DFT results

At the LDA level, a neutral As antisite on the Al site (next to 1 As and 3 P) in Al6GaP4As3 (space group Imm2) (28-atom cell, from the pure elements) (remark: doubtful: it includes the strain energy of another functional's geometry) shows a ΔEf of 2.56 eV.